{"compound": "SrMnIn3", "space_group": "Pm-3m, No. 221", "system": "-1% strain applied along the [001] axis", "method": "LDA", "net magnetic moment μ [μB/atom]": 0.0}